First-principles data

According to PBEsol, diffusion of the interstitial N along the Σ3 (112)[1-10] symmetric tilt grain boundary in CsCl-type IrAl (remark: not checked against measurements) has a point-defect segregation energy from bulk IrAl (negative if exothermic) of -1.97 eV.
According to PBEsol, diffusion of the Al self-interstitial along the coincidence interface of IrAl(110) with Ta-terminated WC-type TaN(0001) (9:16 lattice match, 5.9° rotation, strains of -0.4% and -4.2% in TaN) (remark: the same calculation in r2SCAN missed its lab check; an idealized interface) has a point-defect segregation energy from bulk IrAl (negative if exothermic) of -3.99 eV.